DFT results

Compound	Case	Functional	Remark	Result
low-cristobalite SiO2 (101) facet terminated by single silanols at 4.9/nm²	N atom (in a molecule with no bond to the surface; bonded to H and 2 C; accepting an H bond from O) of intact adsorbed HNMe2, θ = 0.61 nm⁻²	HSE06 ΔSCF on r2SCAN+rVV10 geometries	its lab check passed, but had no case like this	binding energy Eb of the nitrogen 1s level with respect to the vacuum level of the surface without adsorbates (calibrated to one measured line) 405.25 eV
β-Si3N4(0001) with 6.0 NH2 and 6.0 NH per nm²	N atom (in Cl4H5HfN3Ta; bonded to 2 H, Ta and Hf) of the adsorbed product of the step Hf-N-H* + TaCl5 → Hf-N-TaCl4* + HCl (earlier: HfCl4 binds at N-H and loses Cl as HCl, then NH3 replaces the grafted group's Cl with NH2, releasing HCl (three times)), coverage 0.67 per nm²	HSE06 ΔSCF on r2SCAN+rVV10 geometries	its lab check passed, but had no case like this; the product may have lower forms	binding energy Eb of the nitrogen 1s level with respect to the vacuum level of the surface without adsorbates (calibrated to one measured line) 401.78 eV; binding energy offset of the nitrogen 1s photoemission peak from the substrate's own peak 1.35 eV